compound, symmetry, theory, plasma frequency [eV], square root of the mean-square Fermi velocity [×10⁵ m/s], ρ_0λ product [×10⁻¹⁶ Ω m²], minimum plasma frequency [eV], maximum plasma frequency [eV], figure of merit ρλ along the optimal transport axis [×10⁻¹⁶ Ω m²]
Sc4NiCu2Ga, R-3m, r2SCAN, 4.50, 4.35, 11.1, 4.27, 4.62, 10.6